compound; symmetry; functional; remark; energy relative to the composition-weighted average of BeTe and BeO in their F4̄3m forms [meV per atom]
Be₄TeO₃; P4̄3m; DFT (PBEsol); doubtful: the cell and its end members may not have kept one structure; 728.5